Calculated properties

Q: What does r2SCAN give for Zr4As3P (space group R-3m)?
A: The mean Bader basin volume (Zr) is 14.2 Å³, the mean Bader basin volume (As) is 26.1 Å³ and the mean Bader basin volume (P) is 23.7 Å³.

Task: estimate the r2SCAN result for CrCoP (space group P-62m, no. 189).
Answer: mean Bader basin volume (Cr) 9.5 Å³, mean Bader basin volume (Co) 10.5 Å³ and mean Bader basin volume (P) 14.4 Å³

Q: What does r²SCAN+rVV10 give for C<sub>4</sub>H<sub>6</sub>N<sub>14</sub>Ni (space group P-1, no. 2)?
A: The mean Bader basin volume (Ni) is 8.9 Å³, the mean Bader basin volume (C) is 7.9 Å³, the mean Bader basin volume (N) is 12.2 Å³ and the mean Bader basin volume (H) is 5.1 Å³.

Task: estimate the r2SCAN result for MoRh2B4 (space group Immm).
Answer: mean Bader basin volume (Mo) 11.4 Å³, mean Bader basin volume (Rh) 12.9 Å³ and mean Bader basin volume (B) 6.9 Å³

Task: estimate the r2SCAN result for La<sub>2</sub>Pd<sub>5</sub>Cu<sub>2</sub> (space group P4/mmm, no. 123).
Answer: mean Bader basin volume (La) 19.7 Å³, mean Bader basin volume (Pd) 19.0 Å³ and mean Bader basin volume (Cu) 14.8 Å³

Q: What does r²SCAN+rVV10 give for In2GaI5 (space group Cm)?
A: The mean Bader basin volume (In) is 36.1 Å³, the mean Bader basin volume (Ga) is 14.9 Å³ and the mean Bader basin volume (I) is 51.0 Å³.

Task: estimate the r2SCAN result for Ca<sub>4</sub>Ni<sub>3</sub>Ga (space group Pmm2, no. 25).
Answer: mean Bader basin volume (Ca) 16.1 Å³, mean Bader basin volume (Ni) 29.3 Å³ and mean Bader basin volume (Ga) 32.1 Å³

Task: estimate the r²SCAN+rVV10 result for NaSrAuSe2 (space group P2/c).
Answer: mean Bader basin volume (Na) 9.3 Å³, mean Bader basin volume (Sr) 19.9 Å³, mean Bader basin volume (Au) 31.5 Å³ and mean Bader basin volume (Se) 37.0 Å³

Q: What does r2SCAN give for LaCoAg (space group Pmma, no. 51)?
A: The mean Bader basin volume (La) is 23.3 Å³, the mean Bader basin volume (Co) is 18.8 Å³ and the mean Bader basin volume (Ag) is 26.3 Å³.

Task: estimate the r2SCAN result for Sr2Pt4AlGe3 (space group P-4m2).
Answer: mean Bader basin volume (Sr) 17.5 Å³, mean Bader basin volume (Pt) 25.9 Å³, mean Bader basin volume (Al) 7.8 Å³ and mean Bader basin volume (Ge) 16.5 Å³

Q: What does r2SCAN give for Hf<sub>2</sub>MnRu (space group P4/mmm, no. 123)?
A: The mean Bader basin volume (Hf) is 14.3 Å³, the mean Bader basin volume (Mn) is 16.7 Å³ and the mean Bader basin volume (Ru) is 22.2 Å³.

Task: estimate the r2SCAN result for Zr<sub>3</sub>Ni<sub>4</sub>As<sub>4</sub> (space group I-42m, no. 121).
Answer: mean Bader basin volume (Zr) 13.6 Å³, mean Bader basin volume (Ni) 14.5 Å³ and mean Bader basin volume (As) 23.2 Å³

Task: estimate the r2SCAN result for Ba8IrPdAu2 (space group P2/m).
Answer: mean Bader basin volume (Ba) 43.0 Å³, mean Bader basin volume (Ir) 49.0 Å³, mean Bader basin volume (Pd) 49.2 Å³ and mean Bader basin volume (Au) 54.1 Å³

Q: What does r2SCAN give for UPb2Li3S6 (space group C2/m)?
A: The mean Bader basin volume (Li) is 4.2 Å³, the mean Bader basin volume (Pb) is 24.1 Å³, the mean Bader basin volume (U) is 18.2 Å³ and the mean Bader basin volume (S) is 31.9 Å³.

Task: estimate the r²SCAN+rVV10 result for ordered AgTe<sub>0.5</sub>Se<sub>0.5</sub>S (space group Cc, no. 9).
Answer: mean Bader basin volume (Ag) 21.0 Å³, mean Bader basin volume (Te) 23.2 Å³, mean Bader basin volume (Se) 27.7 Å³ and mean Bader basin volume (S) 23.8 Å³

Task: estimate the r2SCAN result for Zr<sub>5</sub>Zn<sub>3</sub> (space group Cmmm, no. 65).
Answer: mean Bader basin volume (Zr) 18.6 Å³ and mean Bader basin volume (Zn) 21.3 Å³